Calculated properties

| Compound | Symmetry | Case | Theory | Calculated band-gap energy [eV] |
|---|---|---|---|---|
| hafnium titanium carbide HfTi₂C₃ | No. 12 | +2% strain applied along the [100] axis | PBE | 0.00 |